{"compound": "cubic Fe-Ru compound Fe3Ru", "space_group": "Pm-3m", "method": "DFT-r2SCAN", "remark": "doubtful", "DOS near E_F (about ±0.4 eV) [states/eV per atom]": 1.433}
{"compound": "monoclinic Si3Ge2Sn", "space_group": "Cm", "method": "DFT-HSE06", "calculated E_g [eV]": 0.66}